compound  case  functional  remark  result
amorphous 1:3:6 indium-gallium-zinc oxide  O atom (bonded to 1 In and 3 Zn; 3.37 Å from the defect) at an O vacancy (charge 0; the missing O was bonded to 1 Ga and 3 Zn; nearest metals Ga at 1.6 Å, Zn at 1.6 Å, Zn at 1.9 Å, Zn at 2.5 Å and Zn at 3.3 Å)  LAK on r2SCAN geometries  such values missed their lab check; a learned potential made the glass  ¹⁷O quadrupole coupling constant (C_Q) -2.70 MHz
Pt(111): O₂* → 2 O*  -  r2SCAN+rVV10//rev-vdW-DF2  not checked against measurements  reaction energy with each species adsorbed separately -2.08 eV
α-cristobalite SiO₂(101) slab with single (Q3) silanols at a coverage of 4.9 nm⁻²  S atom (in C2H7HfO2S; bonded to H and Hf; accepting an H bond from O) of the adsorbed product of the step O-Hf(OMe)3* + H2S → O-Hf(OMe)2(SH)* + MeOH (earlier: Hf(OMe)4 monomer binds at O-H and loses OMe as MeOH), θ = 0.61 nm⁻²  HSE06 ΔSCF on r2SCAN+rVV10 geometries  its lab check passed, but had no case like this; the product may have lower forms  S 2p3/2 core-electron binding energy (CEBE) from the adsorbate-free substrate's vacuum level on a scale anchored to one measured line 168.04 eV
clean (0001) surface of ruthenium  surface Ru atom (bonded to 9 Ru, and to Ta of the adsorbate; level with the adsorbate-free surface's top heavy atom) beside intact adsorbed TaF5, θ = 0.99 nm⁻²  RPBE ΔSCF on r2SCAN+rVV10 geometries  its lab check passed, but had no case like this  binding energy E_b of the ruthenium 3d5/2 level with respect to the Fermi energy after calibration to one experimental line 279.50 eV; Ru 3d5/2 relative binding energy (substrate line set to zero) -0.50 eV
clean Si(001)-2×1, strained by +3.0% in its plane  reaction As (second layer) + Si (top layer) → As (top layer) + Si (second layer) (direct exchange between the top two layers; the two bonded atoms swap places directly, with no adatom or vacancy to help), 2.51 nm² cell  r2SCAN+rVV10  a bare dimer is flat rather than buckled in some state; a structure isn't fully relaxed; its electronic state is in doubt; on this stretched face a flat dimer may be lower  zero-point energy correction to the activation energy -0.02 eV; change in zero-point energy on reaction 0.02 eV
wet-etch step in which HF in water breaks the Si-O bond of the SiO₂ cluster model Si(OSiH₃)₂(OH)-OH  3 additional explicit water molecules, 1 M etchant, associative mechanism  ωB97M-V/SMD//B3LYP-D4  this method missed its lab check  ΔG of the reactant complex vs. separated reactants (25 °C) 18.9 kJ mol⁻¹; relative Gibbs energy of TS1 (Si-F bond forming and H transfer, 25 °C, separated reactants taken as zero) 55.4 kJ mol⁻¹; Gibbs free energy at 25 °C of adduct intermediate Int1 referenced to the infinitely separated reactants 44.5 kJ mol⁻¹; relative Gibbs energy of TS2 (2 H transfers, 25 °C, separated reactants = 0) 54.8 kJ mol⁻¹; ΔG(IM2) relative to isolated reactants (adduct, T = 25 °C) 22.0 kJ mol⁻¹; ΔG(TS3, Si–O cleavage) vs. separated reactants at 25 °C 33.7 kJ mol⁻¹
gaseous Hf(NEtMe)3  name: tris(ethylmethylamido)hafnium  binary-encounter-Bethe (BEB) theory on Hartree-Fock orbitals with an ωB97M-V threshold  not checked against measurements; Hartree-Fock's electronic state may differ from DFT's  electron collisional ionisation rate coefficient in a Maxwellian plasma with kT_e = 2 eV 2.9e-15 m³/s; electron collisional ionisation rate coefficient in a Maxwellian plasma with kT_e = 3 eV 1.3e-14 m³/s; electron collisional ionisation rate coefficient in a Maxwellian plasma with kT_e = 5 eV 5.8e-14 m³/s; electron collisional ionisation rate coefficient in a Maxwellian plasma with kT_e = 10 eV 2.6e-13 m³/s
reaction CH4* → CH3* + H* on Al/Ni-terminated NiAl(110) precovered with 5.3 CH3 per nm²  slab area 0.94 × 10⁻¹⁴ cm² per cell  RPBE//rev-vdW-DF2  not checked against measurements  reaction energy with each species adsorbed separately 1.00 eV
non-crystalline InGaZnO₄ formed by cooling at 3 kelvin per picosecond  In atom (bonded to 6 O; to 5 O without the defect; 2.53 Å from the defect) at interstitial H (charge -1; as a hydroxyl; nearest metals In at 2.3 Å, Ga at 2.5 Å, In at 2.5 Å, Ga at 2.8 Å and Zn at 3.0 Å)  HSE06 on r2SCAN geometries  such values missed their lab check, which had only other elements; a learned potential made the glass; metals trap two of the electrons, and in HSE06 such forms are almost never as stable as charge +1  ¹¹⁵In C_Q 378 MHz
hydroxylated m-HfO₂(1̄11) [2.3 terminal + 2.3 bridging OH nm⁻², 4.6 OH nm⁻² → Br]  reaction OH(surface) + 1/2 Br2(g) → Br(surface) + 1/2 O2(g) + 1/2 H2(g), periodic surface cell, 1.31 nm² in area  RPBE//r2SCAN+rVV10  not checked against measurements  average reaction energy from zero to this coverage 1.76 eV
gaseous InCl3(PMe3)⁻  doublet, anion of: trichloro(trimethylphosphine)indium  ωB97X-D3(BJ)  -  energy of zero-point vibrations 3.203 eV
the reaction MoH2* → MoH* + H* on Si-terminated hexagonal MoSi2(10-11)  -  rev-vdW-DF2  this method puts whole depositions too far uphill; the surface itself rearranges; an adsorbed atom has sunk below the surface  reaction energy with each species adsorbed separately -0.03 eV
amorphous In-Ga-Zn oxide (In:Ga:Zn = 2:1:1)  O atom (neighbours Zn at 1.92 Å (which has 4 O), In at 2.06 Å (6 O), In at 2.13 Å (6 O), In at 2.23 Å (5 O); 3.37 Å from the defect) at an O vacancy holding one H (charge -1; as H on metal; the missing O was bonded to 1 In and 2 Ga; nearest metals Ga at 1.9 Å, In at 2.0 Å, Ga at 2.7 Å, Zn at 3.1 Å and Zn at 3.3 Å)  HSE06 on r2SCAN geometries  such values missed their lab check; a learned potential made the glass; it may ionize in a larger cell; metals trap two of the electrons, and in HSE06 such forms are almost never as stable as charge +1  ¹⁷O quadrupole coupling constant (C_Q) -1.77 MHz; asymmetry η_Q of the quadrupole coupling tensor 0.32
gas-phase dissociative electron attachment e⁻ + Si(vinyl)F2 → SiF2 + C2H3⁻  -  PBE0-D3(BJ)//ωB97X-D3(BJ)  not checked against measurements  thermochemical reaction threshold ΔE(0 K) 1.70 eV
clean (111) surface of copper  C atom (bonded to 3 H and N; one of 6 alike) of intact adsorbed HfCp(NMe2)3, θ = 0.67 nm⁻²  r2SCAN+rVV10  -  min. C-H bond distance 1.09 Å; largest bonded C–H distance 1.10 Å; bond distance R(C–N) 1.46 Å; height above the topmost non-hydrogen atom of the adsorbate-free surface 2.9 Å
hexagonal gallium mononitride  indium at the gallium position adjacent to interstitial hydrogen, charge +1, Cs symmetry, local vibrational mode: the 3rd highest of 6, a bend or wag of H across its bond to N  HSE06 at r2SCAN's lattice  -  harmonic wavenumber 899 cm-1